Calculated properties

We ran MS0 on ZnCdIn2Ga2Se4Te4 (C2) (remark: doubtful: it includes the strain energy of another functional's geometry) and found that its ΔH_mix relative to CdInGaSe2Te2 (C2) and ZnInGaSe2Te2 (C2) is 3.670 meV atom⁻¹.